Computed values

Q: What does DFT (r2SCAN) give for NbFe₂Ni₈ in C2/m?
A: The free-carrier plasma frequency is 2.87 eV, the √⟨v_F²⟩ is 2.05 ×10⁵ m/s, the bulk resistivity × electron mean free path is 14.8 ×10⁻¹⁶ Ω m², the ħω_p,min is 2.33 eV, the ħω_p (max) is 3.39 eV and the product of resistivity and electron mean free path along the most favourable axis is 10.3 ×10⁻¹⁶ Ω m².

Q: What does DFT (r2SCAN) give for CaTiRh in P4/nmm?
A: The free-carrier plasma frequency is 2.69 eV, the √⟨v_F²⟩ is 2.26 ×10⁵ m/s, the bulk resistivity × electron mean free path is 17.0 ×10⁻¹⁶ Ω m², the ħω_p,min is 1.78 eV, the ħω_p (max) is 3.05 eV and the product of resistivity and electron mean free path along the most favourable axis is 13.6 ×10⁻¹⁶ Ω m².

Task: estimate the DFT (r2SCAN) result for Zn₂In₃ in P6₃/mmc.
Answer: free-carrier plasma frequency 6.63 eV, √⟨v_F²⟩ 10.8 ×10⁵ m/s, bulk resistivity × electron mean free path 12.7 ×10⁻¹⁶ Ω m², ħω_p,min 6.46 eV, ħω_p (max) 6.71 eV and product of resistivity and electron mean free path along the most favourable axis 12.4 ×10⁻¹⁶ Ω m²

Q: What does DFT (r2SCAN) give for Ca₂RhZn₂ in Immm?
A: The free-carrier plasma frequency is 4.38 eV, the √⟨v_F²⟩ is 5.88 ×10⁵ m/s, the bulk resistivity × electron mean free path is 16.1 ×10⁻¹⁶ Ω m², the ħω_p,min is 3.27 eV, the ħω_p (max) is 5.67 eV and the product of resistivity and electron mean free path along the most favourable axis is 10.3 ×10⁻¹⁶ Ω m².

Task: estimate the DFT (r2SCAN) result for W₂Rh₃Ir₃ in P6̄m2.
Answer: free-carrier plasma frequency 4.44 eV, √⟨v_F²⟩ 4.02 ×10⁵ m/s, bulk resistivity × electron mean free path 10.9 ×10⁻¹⁶ Ω m², ħω_p,min 4.18 eV, ħω_p (max) 4.92 eV and product of resistivity and electron mean free path along the most favourable axis 8.79 ×10⁻¹⁶ Ω m²

Task: estimate the DFT (r2SCAN) result for VFeRu₂ in Fm3̄m.
Answer: free-carrier plasma frequency 3.82 eV, √⟨v_F²⟩ 4.99 ×10⁵ m/s, bulk resistivity × electron mean free path 18.0 ×10⁻¹⁶ Ω m² and degree of spin polarization of the current -6 %

Task: estimate the DFT (r2SCAN) result for Nb6FeCo in Pm-3.
Answer: free-carrier plasma frequency 2.62 eV, √⟨v_F²⟩ 2.17 ×10⁵ m/s and bulk resistivity × electron mean free path 17.1 ×10⁻¹⁶ Ω m²

Task: estimate the DFT (r2SCAN) result for TiAs₂ in Pnnm.
Answer: free-carrier plasma frequency 1.70 eV, √⟨v_F²⟩ 3.40 ×10⁵ m/s, bulk resistivity × electron mean free path 62.7 ×10⁻¹⁶ Ω m², ħω_p,min 1.19 eV, ħω_p (max) 2.14 eV and product of resistivity and electron mean free path along the most favourable axis 43.3 ×10⁻¹⁶ Ω m²

Task: estimate the r2SCAN+U result for Ag₂NiRhO₄ in P2/m.
Answer: free-carrier plasma frequency 1.81 eV, √⟨v_F²⟩ 1.94 ×10⁵ m/s, bulk resistivity × electron mean free path 33.7 ×10⁻¹⁶ Ω m², ħω_p,min 1.40 eV, ħω_p (max) 2.00 eV and product of resistivity and electron mean free path along the most favourable axis 27.1 ×10⁻¹⁶ Ω m²

Task: estimate the DFT (r2SCAN) result for HfMn₄In in F4̄3m.
Answer: free-carrier plasma frequency 2.09 eV, √⟨v_F²⟩ 1.88 ×10⁵ m/s and bulk resistivity × electron mean free path 22.7 ×10⁻¹⁶ Ω m²

Q: What does DFT (r2SCAN) give for Ba₂Ag₃Ge in Pmm2?
A: The free-carrier plasma frequency is 2.78 eV, the √⟨v_F²⟩ is 3.48 ×10⁵ m/s, the bulk resistivity × electron mean free path is 25.2 ×10⁻¹⁶ Ω m², the ħω_p,min is 2.28 eV, the ħω_p (max) is 3.37 eV and the product of resistivity and electron mean free path along the most favourable axis is 19.2 ×10⁻¹⁶ Ω m².

Q: What does DFT (r2SCAN) give for V₂Rh₃Pt₄ in C2/m?
A: The free-carrier plasma frequency is 3.24 eV, the √⟨v_F²⟩ is 2.53 ×10⁵ m/s, the bulk resistivity × electron mean free path is 13.4 ×10⁻¹⁶ Ω m², the ħω_p,min is 3.01 eV, the ħω_p (max) is 3.47 eV and the product of resistivity and electron mean free path along the most favourable axis is 12.1 ×10⁻¹⁶ Ω m².

Task: estimate the DFT (r2SCAN) result for Zr₄CuZn in P4/mmm.
Answer: free-carrier plasma frequency 3.68 eV, √⟨v_F²⟩ 3.60 ×10⁵ m/s, bulk resistivity × electron mean free path 13.6 ×10⁻¹⁶ Ω m², ħω_p,min 2.95 eV, ħω_p (max) 4.00 eV and product of resistivity and electron mean free path along the most favourable axis 11.3 ×10⁻¹⁶ Ω m²

Q: What does DFT (r2SCAN) give for Ti6IrIn in Pm-3?
A: The free-carrier plasma frequency is 1.94 eV, the √⟨v_F²⟩ is 1.38 ×10⁵ m/s and the bulk resistivity × electron mean free path is 19.9 ×10⁻¹⁶ Ω m².

Task: estimate the DFT (r2SCAN) result for ordered RuGa₀.₅Al₀.₅ in P4/mmm.
Answer: free-carrier plasma frequency 7.23 eV, √⟨v_F²⟩ 5.65 ×10⁵ m/s, bulk resistivity × electron mean free path 6.01 ×10⁻¹⁶ Ω m², ħω_p,min 7.02 eV, ħω_p (max) 7.33 eV and product of resistivity and electron mean free path along the most favourable axis 5.98 ×10⁻¹⁶ Ω m²

Task: estimate the DFT (r2SCAN) result for Ru₅GaGe₄ in P4/mmm.
Answer: free-carrier plasma frequency 5.86 eV, √⟨v_F²⟩ 8.96 ×10⁵ m/s, bulk resistivity × electron mean free path 13.3 ×10⁻¹⁶ Ω m², ħω_p,min 5.09 eV, ħω_p (max) 6.21 eV and product of resistivity and electron mean free path along the most favourable axis 11.9 ×10⁻¹⁶ Ω m²

Task: estimate the DFT (r2SCAN) result for Ti3PdPt2Zn2Al in Amm2.
Answer: free-carrier plasma frequency 2.38 eV, √⟨v_F²⟩ 3.15 ×10⁵ m/s, bulk resistivity × electron mean free path 28.8 ×10⁻¹⁶ Ω m², ħω_p,min 1.76 eV, ħω_p (max) 3.17 eV and product of resistivity and electron mean free path along the most favourable axis 16.1 ×10⁻¹⁶ Ω m²

Task: estimate the DFT (r2SCAN) result for Hf6WSb2 in P-62m.
Answer: free-carrier plasma frequency 2.24 eV, √⟨v_F²⟩ 2.57 ×10⁵ m/s, bulk resistivity × electron mean free path 27.0 ×10⁻¹⁶ Ω m², ħω_p,min 1.71 eV, ħω_p (max) 3.04 eV and product of resistivity and electron mean free path along the most favourable axis 14.7 ×10⁻¹⁶ Ω m²

Task: estimate the r2SCAN+rVV10 result for Nb₂PtSe₆ in C2/m.
Answer: free-carrier plasma frequency 2.10 eV, √⟨v_F²⟩ 3.25 ×10⁵ m/s, bulk resistivity × electron mean free path 38.8 ×10⁻¹⁶ Ω m², ħω_p,min 1.25 eV, ħω_p (max) 2.88 eV and product of resistivity and electron mean free path along the most favourable axis 22.1 ×10⁻¹⁶ Ω m²

Q: What does DFT (r2SCAN) give for Y₃Cu₂Ge₃ in Cmcm?
A: The free-carrier plasma frequency is 2.60 eV, the √⟨v_F²⟩ is 3.77 ×10⁵ m/s, the bulk resistivity × electron mean free path is 29.2 ×10⁻¹⁶ Ω m², the ħω_p,min is 2.56 eV, the ħω_p (max) is 2.63 eV and the product of resistivity and electron mean free path along the most favourable axis is 28.3 ×10⁻¹⁶ Ω m².

Task: estimate the DFT (r2SCAN) result for Ca₂Fe₂Si₂C in C2/m.
Answer: free-carrier plasma frequency 2.81 eV, √⟨v_F²⟩ 2.93 ×10⁵ m/s, bulk resistivity × electron mean free path 20.1 ×10⁻¹⁶ Ω m², ħω_p,min 1.60 eV, ħω_p (max) 3.61 eV and product of resistivity and electron mean free path along the most favourable axis 12.6 ×10⁻¹⁶ Ω m²

Task: estimate the r2SCAN+rVV10 result for BaY₅Bi₆ in C2/m.
Answer: free-carrier plasma frequency 2.66 eV, √⟨v_F²⟩ 6.31 ×10⁵ m/s, bulk resistivity × electron mean free path 45.8 ×10⁻¹⁶ Ω m², ħω_p,min 2.62 eV, ħω_p (max) 2.69 eV and product of resistivity and electron mean free path along the most favourable axis 45.3 ×10⁻¹⁶ Ω m²

Q: What does DFT (r2SCAN) give for YScPdAu in F4̄3m?
A: The free-carrier plasma frequency is 5.90 eV, the √⟨v_F²⟩ is 6.23 ×10⁵ m/s and the bulk resistivity × electron mean free path is 9.14 ×10⁻¹⁶ Ω m².

Q: What does DFT (r2SCAN) give for Sr2AgIn in Fm-3m?
A: The free-carrier plasma frequency is 4.36 eV, the √⟨v_F²⟩ is 5.57 ×10⁵ m/s and the bulk resistivity × electron mean free path is 15.3 ×10⁻¹⁶ Ω m².